* Cu2ZnGeTe4 (I-4), +1% biaxial strain in the (110) plane: HISS calculated energy gap 1.0 eV
* YSc₅AlN₇ (R3m, rhombohedral), -1% [11̄00] uniaxial strain: r²SCANh calculated energy gap 1.0 eV